Simulation summary

HSE12s gives Mg2Y3 (P4/mmm) a theoretical electronic band gap of 0.00 eV.